r2SCAN+rVV10 predicts that yttrium copper telluride (Y5Cu2Te2) (space group Cmce) (remark: the magnetic order is undecided) has a maximum local magnetic moment of 0.10 μ_B, a magnetic polarization J of 0.04 T and an unsigned degree of spin polarisation at E_F of 22 %.
DFT-r2SCAN gives the Mn-Fe-Ga compound MnFe4Ga (space group P-3m1) a maximum local magnetic moment of 3.28 μ_B, a magnetic polarization J of 2.07 T, an unsigned degree of spin polarisation at E_F of 24 % and a ferromagnetic stabilization energy relative to the lowest competing magnetic order of 60 meV per magnetic atom.
DFT-r2SCAN gives Zr15VO32 (space group P1) (remark: the magnetic order is undecided) a maximum local magnetic moment of 0.75 μ_B, a magnetic polarization J of 0.02 T and a ferromagnetic stabilization energy relative to the lowest competing magnetic order of 0.0 meV per magnetic atom.
DFT-r2SCAN predicts that A15 Nb3Ge (space group Pm-3n) (remark: the magnetic order is undecided) has a maximum local magnetic moment of 0.09 μ_B, a magnetic polarization J of 0.09 T, an unsigned degree of spin polarisation at E_F of 9 % and a ferromagnetic stabilization energy relative to the lowest competing magnetic order of 1 meV per magnetic atom.
DFT-r2SCAN gives pyrochlore Ca2Ir2O7 a maximum local magnetic moment of 0.19 μ_B, a magnetic polarization J of 0.08 T, an unsigned degree of spin polarisation at E_F of 51 % and a ferromagnetic stabilization energy relative to the lowest competing magnetic order of 4 meV per magnetic atom.
r2SCAN+U gives V2P3O10 (space group P21/m) a maximum local magnetic moment of 1.86 μ_B, a magnetic polarization J of 0.00 T and a ferromagnetic stabilization energy relative to the lowest competing magnetic order of -4 meV per magnetic atom.
DFT-r2SCAN predicts that the Ni-Ir compound NiIr3 (space group I4/mmm) has a maximum local magnetic moment of 0.75 μ_B, a magnetic polarization J of 0.28 T, an unsigned degree of spin polarisation at E_F of 20 % and a ferromagnetic stabilization energy relative to the lowest competing magnetic order of 16 meV per magnetic atom.
DFT-r2SCAN gives the Y-Al compound Y3Al (space group P63/mmc) (remark: the magnetic order is undecided) a maximum local magnetic moment of 0.28 μ_B, a magnetic polarization J of 0.15 T, an unsigned degree of spin polarisation at E_F of 33 % and a ferromagnetic stabilization energy relative to the lowest competing magnetic order of 0.0 meV per magnetic atom.
r2SCAN+U predicts that mullite-type Bi2Fe2Ga2O9 has a maximum local magnetic moment of 3.98 μ_B, a magnetic polarization J of 0.00 T and a ferromagnetic stabilization energy relative to the lowest competing magnetic order of -14 meV per magnetic atom.
DFT-r2SCAN gives rubidium sodium manganese fluoride (Rb2NaMnF6) (space group I4/mmm) (remark: the magnetic order is undecided) a maximum local magnetic moment of 3.26 μ_B, a magnetic polarization J of 0.31 T and a ferromagnetic stabilization energy relative to the lowest competing magnetic order of 0.0 meV per magnetic atom.
DFT-r2SCAN gives Zr5Cu6 (space group Cmmm) (remark: the magnetic order is undecided) a maximum local magnetic moment of 0.13 μ_B, a magnetic polarization J of 0.03 T, an unsigned degree of spin polarisation at E_F of 9 % and a ferromagnetic stabilization energy relative to the lowest competing magnetic order of 1 meV per magnetic atom.
DFT-r2SCAN predicts that the Dy-Fe-In compound Dy6Fe2In (space group Immm) (remark: 4f moments left out; the magnetic order is undecided) has a maximum local magnetic moment of 2.39 μ_B, a magnetic polarization J of 0.11 T, an unsigned degree of spin polarisation at E_F of 24 % and a ferromagnetic stabilization energy relative to the lowest competing magnetic order of 1 meV per magnetic atom.